the gas-phase reaction Hf(NMe2)3(StBu) → Hf(NMe2)3 + StBu by a collision-limit estimate on ωB97M(2)//PBE0-D3(BJ) (remark: not checked against measurements) -> log10 of an upper bound on the high-pressure rate constant in s⁻¹ (200 °C) -24.9, log10 of an upper bound on the high-pressure rate constant in s⁻¹ (300 °C) -17.1, log10 of an upper bound on the high-pressure rate constant in s⁻¹ (400 °C) -11.6
gas-phase reaction Fe(CO)4(PH3) → Fe(CO)4 + PH3 by a collision-limit estimate on ωB97M(2)//PBE0-D3(BJ) (remark: not checked against measurements; far from the other functionals; a ground state's spin is unsure) -> log10 of an upper bound on the high-pressure rate constant in s⁻¹ (200 °C) -7.6, log10 of an upper bound on the high-pressure rate constant in s⁻¹ (300 °C) -2.9, log10 of an upper bound on the high-pressure rate constant in s⁻¹ (400 °C) 0.3
the gas-phase reaction NbCl4(OEt) → NbCl4 + OEt by a collision-limit estimate on r2SCAN-D4//PBE0-D3(BJ) (remark: not checked against measurements) -> log10 of an upper bound on the high-pressure rate constant in s⁻¹ (200 °C) -15.8, log10 of an upper bound on the high-pressure rate constant in s⁻¹ (300 °C) -9.6, log10 of an upper bound on the high-pressure rate constant in s⁻¹ (400 °C) -5.3
gas-phase reaction NbCl5(NH2Me) → NbCl5 + MeNH2 by a collision-limit estimate on CCSD(T)//PBE0-D3(BJ) (remark: not checked against measurements) -> log10 of an upper bound on the high-pressure rate constant in s⁻¹ (200 °C) 4.5, log10 of an upper bound on the high-pressure rate constant in s⁻¹ (300 °C) 6.8, log10 of an upper bound on the high-pressure rate constant in s⁻¹ (400 °C) 8.5
gas-phase reaction IrCl3 → IrCl2 + Cl by a collision-limit estimate on ωB97M-V//PBE0-D3(BJ) (remark: not checked against measurements; spin-orbit coupling is treated only roughly) -> log10 of an upper bound on the high-pressure rate constant in s⁻¹ (200 °C) -10.0, log10 of an upper bound on the high-pressure rate constant in s⁻¹ (300 °C) -5.6, log10 of an upper bound on the high-pressure rate constant in s⁻¹ (400 °C) -2.6
gas-phase reaction CaH2 → CaH + H by a collision-limit estimate on ωB97M-V//PBE0-D3(BJ) (remark: not checked against measurements) -> log10 of an upper bound on the high-pressure rate constant in s⁻¹ (200 °C) -13.6, log10 of an upper bound on the high-pressure rate constant in s⁻¹ (300 °C) -8.6, log10 of an upper bound on the high-pressure rate constant in s⁻¹ (400 °C) -5.0
gas-phase reaction [InH2(SH)]2 → 2 InH2(SH) by a collision-limit estimate on ωB97M-V//PBE0-D3(BJ) (remark: not checked against measurements) -> log10 of an upper bound on the high-pressure rate constant in s⁻¹ (200 °C) 3.7, log10 of an upper bound on the high-pressure rate constant in s⁻¹ (300 °C) 6.3, log10 of an upper bound on the high-pressure rate constant in s⁻¹ (400 °C) 8.1
gas-phase reaction SiCpF3 → SiCpF2 + F by a collision-limit estimate on CCSD(T)//PBE0-D3(BJ) (remark: not checked against measurements) -> log10 of an upper bound on the high-pressure rate constant in s⁻¹ (200 °C) -57.4, log10 of an upper bound on the high-pressure rate constant in s⁻¹ (300 °C) -44.3, log10 of an upper bound on the high-pressure rate constant in s⁻¹ (400 °C) -35.1
the gas-phase reaction Hf(OMe)4(PMe3) → Hf(OMe)4 + PMe3 by a collision-limit estimate on ωB97M-V//PBE0-D3(BJ) (remark: not checked against measurements; at the collision or kT/h limit) -> log10 of an upper bound on the high-pressure rate constant in s⁻¹ (300 °C) 13.1
the gas-phase reaction GaMe2(Me-amd) → GaMe2 + Me-amd, Me-amd: N,N'-dimethylacetamidinato by a collision-limit estimate on r2SCAN-D4//PBE0-D3(BJ) (remark: not checked against measurements) -> log10 of an upper bound on the high-pressure rate constant in s⁻¹ (200 °C) -22.6, log10 of an upper bound on the high-pressure rate constant in s⁻¹ (300 °C) -15.2, log10 of an upper bound on the high-pressure rate constant in s⁻¹ (400 °C) -10.0
gas-phase reaction Ta(nPr)F4 → TaF4 + nPr by a collision-limit estimate on r2SCAN-D4//PBE0-D3(BJ) (remark: not checked against measurements) -> log10 of an upper bound on the high-pressure rate constant in s⁻¹ (200 °C) -9.4, log10 of an upper bound on the high-pressure rate constant in s⁻¹ (300 °C) -4.3, log10 of an upper bound on the high-pressure rate constant in s⁻¹ (400 °C) -0.8
gas-phase reaction GeCl3(SH) → GeCl3 + SH by a collision-limit estimate on ωB97M-V//PBE0-D3(BJ) (remark: not checked against measurements) -> log10 of an upper bound on the high-pressure rate constant in s⁻¹ (200 °C) -15.7, log10 of an upper bound on the high-pressure rate constant in s⁻¹ (300 °C) -9.9, log10 of an upper bound on the high-pressure rate constant in s⁻¹ (400 °C) -5.8
gas-phase reaction Cu(acac)(NH3) → Cu(acac) + NH3, acac: acetylacetonato by a collision-limit estimate on ωB97M-V//PBE0-D3(BJ) (remark: not checked against measurements) -> log10 of an upper bound on the high-pressure rate constant in s⁻¹ (200 °C) 4.6, log10 of an upper bound on the high-pressure rate constant in s⁻¹ (300 °C) 6.7, log10 of an upper bound on the high-pressure rate constant in s⁻¹ (400 °C) 8.2
the gas-phase reaction WCl5(CO) → WCl5 + CO by a collision-limit estimate on ωB97M(2)//PBE0-D3(BJ) (remark: not checked against measurements; spin-orbit coupling is treated only roughly; at the collision or kT/h limit) -> log10 of an upper bound on the high-pressure rate constant in s⁻¹ (200 °C) 13.0, log10 of an upper bound on the high-pressure rate constant in s⁻¹ (300 °C) 13.1, log10 of an upper bound on the high-pressure rate constant in s⁻¹ (400 °C) 13.1
gas-phase reaction Ir(iPr-amd)(chd) → Ir(chd) + iPr-amd, chd: 1,3-cyclohexadiene, iPr-amd: N,N'-diisopropylacetamidinato by a collision-limit estimate on ωB97M-V//PBE0-D3(BJ) (remark: not checked against measurements) -> log10 of an upper bound on the high-pressure rate constant in s⁻¹ (200 °C) -33.8, log10 of an upper bound on the high-pressure rate constant in s⁻¹ (300 °C) -24.2, log10 of an upper bound on the high-pressure rate constant in s⁻¹ (400 °C) -17.4
gas-phase reaction Si(vinyl)4 → Si(vinyl)3 + vinyl by a collision-limit estimate on r2SCAN-D4//PBE0-D3(BJ) (remark: not checked against measurements) -> log10 of an upper bound on the high-pressure rate constant in s⁻¹ (200 °C) -19.3, log10 of an upper bound on the high-pressure rate constant in s⁻¹ (300 °C) -12.5, log10 of an upper bound on the high-pressure rate constant in s⁻¹ (400 °C) -7.7
gas-phase reaction Si(OH) → Si + OH by a collision-limit estimate on ωB97M(2)//PBE0-D3(BJ) (remark: not checked against measurements) -> log10 of an upper bound on the high-pressure rate constant in s⁻¹ (200 °C) -38.2, log10 of an upper bound on the high-pressure rate constant in s⁻¹ (300 °C) -28.8, log10 of an upper bound on the high-pressure rate constant in s⁻¹ (400 °C) -22.1
gas-phase reaction AlMe2Cl → AlMeCl + Me by a collision-limit estimate on PBE0-D3(BJ) (remark: not checked against measurements) -> log10 of an upper bound on the high-pressure rate constant in s⁻¹ (200 °C) -18.7, log10 of an upper bound on the high-pressure rate constant in s⁻¹ (300 °C) -12.3, log10 of an upper bound on the high-pressure rate constant in s⁻¹ (400 °C) -7.8
gas-phase reaction [La(NEtMe)3]2 → 2 La(NEtMe)3 by a collision-limit estimate on ωB97M-V//PBE0-D3(BJ) (remark: not checked against measurements) -> log10 of an upper bound on the high-pressure rate constant in s⁻¹ (200 °C) -3.1, log10 of an upper bound on the high-pressure rate constant in s⁻¹ (300 °C) 1.0, log10 of an upper bound on the high-pressure rate constant in s⁻¹ (400 °C) 3.9
gas-phase reaction SiH3(NCO) → SiH3 + NCO by a collision-limit estimate on r2SCAN-D4//PBE0-D3(BJ) (remark: not checked against measurements) -> log10 of an upper bound on the high-pressure rate constant in s⁻¹ (200 °C) -33.2, log10 of an upper bound on the high-pressure rate constant in s⁻¹ (300 °C) -24.3, log10 of an upper bound on the high-pressure rate constant in s⁻¹ (400 °C) -18.0
gas-phase reaction TeMe(OMe) → TeMe + OMe by a collision-limit estimate on r2SCAN-D4//PBE0-D3(BJ) (remark: not checked against measurements; spin-orbit coupling is treated only roughly) -> log10 of an upper bound on the high-pressure rate constant in s⁻¹ (200 °C) -3.3, log10 of an upper bound on the high-pressure rate constant in s⁻¹ (300 °C) 0.3, log10 of an upper bound on the high-pressure rate constant in s⁻¹ (400 °C) 2.9
gas-phase reaction Zn(CF3)2 → Zn(CF3) + CF3 by a collision-limit estimate on CCSD(T)//PBE0-D3(BJ) (remark: not checked against measurements) -> log10 of an upper bound on the high-pressure rate constant in s⁻¹ (200 °C) -14.7, log10 of an upper bound on the high-pressure rate constant in s⁻¹ (300 °C) -8.7, log10 of an upper bound on the high-pressure rate constant in s⁻¹ (400 °C) -4.6
gas-phase reaction ZnMe(CH2tBu) → ZnMe + CH2tBu by a collision-limit estimate on ωB97M-V//PBE0-D3(BJ) (remark: not checked against measurements) -> log10 of an upper bound on the high-pressure rate constant in s⁻¹ (200 °C) -13.7, log10 of an upper bound on the high-pressure rate constant in s⁻¹ (300 °C) -8.0, log10 of an upper bound on the high-pressure rate constant in s⁻¹ (400 °C) -3.9
gas-phase reaction Hf(NHtBu)(NMe2)3 → Hf(NMe2)3 + NHtBu by a collision-limit estimate on CCSD(T)//PBE0-D3(BJ) (remark: not checked against measurements) -> log10 of an upper bound on the high-pressure rate constant in s⁻¹ (200 °C) -27.2, log10 of an upper bound on the high-pressure rate constant in s⁻¹ (300 °C) -18.9, log10 of an upper bound on the high-pressure rate constant in s⁻¹ (400 °C) -13.1